Simulation summary

When LaMgRh [Pnma] (r2SCAN structure, axes b < a < c) is calculated with r²SCAN + spin-orbit coupling, the G/A (ballistic) across (111) is 0.312 ×10¹⁵ S/m².